Computed values

Within r2SCAN-L, the (001) surface of LaIrIn2 (space group Cmcm) (16.3 Å film) is found to have a DOS near E$_{F}$ (about ±0.2 eV) of 0.581 states/eV per atom.

Within r2SCAN-L, Ga$_{3}$PdSc$_{4}$ (space group Pmm2) is found to have a DOS near E$_{F}$ (about ±0.4 eV) of 0.757 states/eV per atom.

Within OFR2, Cd substituting for Mg in MgY4Ga3 (space group P4/mmm) (1 in 4) is found to have a DOS near E$_{F}$ (about ±0.4 eV) of 0.554 states/eV per atom.

As measured, YTaO4 (phase not stated) has an optical gap of 5.0 eV (luminescence excitation spectrum). Within GGA-PBEsol, T-yttrium tantalate (space group I4$_{1}$/a) is found to have a calculated E$_{g}$ of 4.3 eV.